Simulation summary

1. InSn intermetallic in C2/m, (010)-oriented surface, 6.8 Å thick layer: DFT (PBE) electronic DOS in a window of about ±0.2 eV centered on the Fermi energy 0.481 states/eV per atom
2. β-tin Si in I4_1/amd, (110)-oriented surface, 21.9 Å thick layer: rSCAN electronic DOS in a window of about ±0.2 eV centered on the Fermi energy 0.359 states/eV per atom
3. cobalt carbide Co2C in Pnnm, (100)-oriented surface, 10.8 Å thick layer: DFT-LDA electronic DOS in a window of about ±0.2 eV centered on the Fermi energy 1.013 states/eV per atom, spin polarisation of the electronic states near the Fermi level -31.17 %, largest local spin magnetic moment μ_spin 0.705 Bohr magnetons
4. NiSi in Pmmn: DFT (PBEsol) electronic DOS in a window of about ±0.2 eV centered on the Fermi energy 0.277 states/eV per atom, ⟨vF⟩ 5.804 10⁵ m/s
5. NbTaAsP in Imm2, (100)-oriented surface, 5.0 Å thick layer: optB88-vdW electronic DOS in a window of about ±0.2 eV centered on the Fermi energy 0.717 states/eV per atom
6. LaY intermetallic in R3m, (11-20)-oriented surface, 5.5 Å thick layer: DFT (PBE) electronic DOS in a window of about ±0.2 eV centered on the Fermi energy 2.135 states/eV per atom
7. hafnium zirconium nitride HfZrN2 in P-6m2: optB88-vdW electronic DOS in a window of about ±0.2 eV centered on the Fermi energy 0.266 states/eV per atom
8. Fe in Fd-3m, (001)-oriented surface, 6.1 Å thick layer: DFT (PBE) electronic DOS in a window of about ±0.2 eV centered on the Fermi energy 1.109 states/eV per atom, spin polarisation of the electronic states near the Fermi level -26.04 %, largest local spin magnetic moment μ_spin 2.928 Bohr magnetons
9. Lu in P6_3/mmc: DFT (PBEsol) electronic DOS in a window of about ±0.2 eV centered on the Fermi energy 1.736 states/eV per atom, ⟨vF⟩ 2.954 10⁵ m/s
10. TiS, (11-20) film, about 11 Å thick: AM05 electronic DOS in a window of about ±0.2 eV centered on the Fermi energy 0.806 states/eV per atom
11. Cr, (111)-oriented slab, ca. 7 Å thick: DFT (r2SCAN) electronic DOS in a window of about ±0.2 eV centered on the Fermi energy 0.840 states/eV per atom
12. nickel oxide NiO, (001)-oriented slab, about 8 Å thick, with cadmium in place of the outermost nickel: DFT (PBEsol) electronic DOS in a window of about ±0.2 eV centered on the Fermi energy 0.478 states/eV per atom
13. ThSb, (001) film, about 13 Å thick: r²SCAN+rVV10 electronic DOS in a window of about ±0.2 eV centered on the Fermi energy 0.675 states/eV per atom
14. niobium bismuth chloride NbBiCl in P3m1, 2D form, N = 3 layers: DFT (PBEsol) electronic DOS in a window of about ±0.2 eV centered on the Fermi energy 0.551 states/eV per atom
15. beta-MoGe2, (101)-oriented surface, 12.4 Å thick layer: DFT (r2SCAN) electronic DOS in a window of about ±0.2 eV centered on the Fermi energy 0.502 states/eV per atom
16. hafnium zirconium niobium nitride HfZrNbN3 in P3m1, (11-20)-oriented surface, 8.0 Å thick layer: DFT (PBE) electronic DOS in a window of about ±0.2 eV centered on the Fermi energy 0.497 states/eV per atom
17. platinum telluride PtTe in R-3m, (10-11)-oriented surface, 13.5 Å thick layer: DFT (PBE) electronic DOS in a window of about ±0.2 eV centered on the Fermi energy 0.549 states/eV per atom
18. LiZrSiAs in P4/nmm: DFT (PBEsol) electronic DOS in a window of about ±0.2 eV centered on the Fermi energy 0.195 states/eV per atom
19. rock-salt InTe, (001)-oriented surface, 18.9 Å thick layer: r²SCAN+SOC electronic DOS in a window of about ±0.2 eV centered on the Fermi energy 0.434 states/eV per atom
20. CoNi in R-3m, (11-20) surface, 7.3 Å film: DFT-LDA electronic DOS in a window of about ±0.2 eV centered on the Fermi energy 1.390 states/eV per atom, largest local spin magnetic moment μ_spin 1.838 Bohr magnetons
21. LaNi2Si2 in I4/mmm, (100) surface, 4.1 Å film: DFT (PBE) (remark: doubtful) electronic DOS in a window of about ±0.2 eV centered on the Fermi energy 0.830 states/eV per atom
22. Mn2CoNi intermetallic in P4/mmm, (110)-oriented surface, 8.1 Å thick layer: BLYP electronic DOS in a window of about ±0.2 eV centered on the Fermi energy 1.130 states/eV per atom, spin polarisation of the electronic states near the Fermi level 39.10 %, largest local spin magnetic moment μ_spin 3.456 Bohr magnetons
23. platinum silicide PtSi4 in P4/nbm, (101)-oriented surface, 3.6 Å thick layer: BLYP (remark: doubtful) electronic DOS in a window of about ±0.2 eV centered on the Fermi energy 0.254 states/eV per atom
24. Rh, (111)-oriented slab, about 11 Å thick, with copper in place of the outermost rhodium: PW91 electronic DOS in a window of about ±0.2 eV centered on the Fermi energy 1.130 states/eV per atom